First-principles data

Q: What does r2SCAN+U give for triclinic NiTlCs₂O₃ (P1̄)?
A: The bulk modulus is 25 GPa.